Simulation summary

Task: estimate the DD-PBE0 on HSE06 geometries result for a Pd_Si center in c-elemental silicon (charge +1, spin 1/2, about C3v symmetry, nucleus: Si with 3 Si at 2.34 to 2.38 Å and 1 Pd at 2.38 Å, 3.99 Å from the atom with the most spin, mean of 3 alike).
Answer: net spin on the atom (in its Voronoi cell) 0.040 electrons

Task: estimate the r²SCAN on HSE06 geometries result for a F_C-v_C pair in 4H-carborundum (space group P6₃mc, No. 186) (4H polytype, charge 0, spin 1/2, on the quasi-cubic site of C and the quasi-cubic site of C, about C1 symmetry, nucleus: Si with 3 C at 1.83 to 1.86 Å, with the most spin).
Answer: net spin on the atom (in its Voronoi cell) 0.443 electrons